First-principles data

Within HSE, FrK<sub>2</sub>NbO<sub>4</sub> [I-42m] is found to have a calculated maximum bandgap in the neighbourhood of the Fermi energy of 5.144 eV and a calculated highest occupied to lowest unoccupied eigenvalue gap of 5.144 eV.